## KNa2YBr6 (space group R3)
DFT-r2SCAN results
enthalpy of formation: -2.10 eV atom⁻¹